Simulation summary

| Crystal | Space group | System | Functional | Remark | Result |
|---|---|---|---|---|---|
| dried amorphous SiO₂ surface with strained, exposed Si and a free OH density of 1.4 nm⁻² | - | O atom (in C3H6O; bonded to C, and to Si of the surface) of reacted acetone (inserted into a surface Si-O bond), adsorbate coverage of 0.69 per nm² | r²SCAN on r²SCAN+rVV10 geometries | one small patch, and a learned potential made the glass; the surface is metastable, as it has a lower form; other products may be lower | ground-state partial charge on O from Bader analysis -1.41 e; QTAIM charge of O in the presence of the core hole, including the hole's charge -0.80 e; gain in QTAIM electron population of the adsorbate due to the core hole (exaggerates the charge transfer) 0.25 |
| indium gallium zinc oxide (InGaZnO₄) | P2/m | missing oxygen atom paired with aluminum incorporated on the gallium sublattice, Ga/Zn order: rows, defect charge: +2, site: O, coordination: 1 × Ga at 1.94 Å, 3 × In at 2.21–2.23 Å | DFT-r2SCAN | - | atoms-in-molecules (AIM) charge of one oxygen atom 1.7 Å from the defect's center -1.47 e; mean QTAIM charge q(O) of 2 atoms 1.9 Å from the centre of the defect -1.45 e; atoms-in-molecules (AIM) charge of one oxygen atom 3.0 Å from the defect's center -1.43 e; atoms-in-molecules (AIM) charge of one indium atom 3.1 Å from the defect's center 1.89 e; mean QTAIM charge q(In) of 2 atoms 3.2 Å from the centre of the defect 1.88 e; mean QTAIM charge q(Ga) of 2 atoms 3.3 Å from the centre of the defect 1.94 e |
| bare non-crystalline HfO₂ | - | surface O atom (bonded to 3 Hf; 2.7 Å below the surface's top heavy atom; one of 11 alike) | r²SCAN on r²SCAN+rVV10 geometries | one small patch, and a learned potential made the glass | ground-state partial charge on O from Bader analysis -1.32 e; QTAIM charge of O in the presence of the core hole, including the hole's charge -0.79 e; range of initial-state O 1s core-level shifts among like atoms (max − min) 0.83 eV |
| amorphous HfO2 between TaN(001) electrodes with 4.8 more O per nm² | - | O atom (bonded to 3 Hf at 2.09 to 2.33 Å and 1 Ta at 2.10 Å; 2.0 Å into the amorphous HfO2 from the electrode's outer plane) in a stack | DFT-r2SCAN | one small model of the interface; the stack has a lower, rebuilt form | Bader partial charge q of oxygen (ground state) -1.36 e; occupancy gain of the atom carrying the core hole (states within about ±1 eV of E_F) -0.01 |